DFT results

TS1 for Si–N bond cleavage in Si(OH)2F–NHSiH3 (silicon nitride cluster model) by H2F3⁻ in water, 3 further explicit waters, etchant at 1 mol/L, associative path; at this point: Si-F forms and H transfer
functional: ωB97M-V/SMD//B3LYP-D4
Si-N Wiberg bond order (bond to the leaving group): 0.67
intrinsic atomic orbital charge on the central Si: 1.92 e
intrinsic atomic orbital charge on the leaving N: -1.13 e
Si-F Wiberg bond order (forming bond): 0.17

tetragonal (P42/nmc) ZrO2 with Se on 3.12% of the anion sites, stress-free, Zr32O62Se2 cell
functional: PBEsol
remark: the same calculation in r2SCAN+rVV10 missed its lab check; the tetragonal cell is distorted, and is tetragonal only on average
energy relative to the polar Pca21 phase: 21.8 meV per formula unit

the reaction Ru(C2H5)Cp(CO)2* → Ru(cyclo[CCHCHCHCH])(C2H5)(CO)2* + H* on Ru(10-15) precovered with 4.1 C2H5 per nm², 1.69 nm² cell
functional: rev-vdW-DF2
remark: the barrier may be far too high, as the path may not begin at the reactant's lowest pose
C-H distance in the transition state (breaking bond): 1.49 Å
magnitude of the transition state's imaginary frequency (rigid slab): 768 cm-1
net Bader charge on the adsorbate in the transition state: -1.06 e
zero-point correction to the forward barrier: -0.11 eV

otherwise clean GaAs(110), reaction H* + H* → H2(g) (recombinative desorption) at two bonded surface atoms (Ga-H and Sb-H), 1.35 nm² cell
functional: r²SCAN+rVV10
zero-point correction to the activation barrier: -0.06 eV
zero-point correction to the reaction energy (to the separated products): -0.09 eV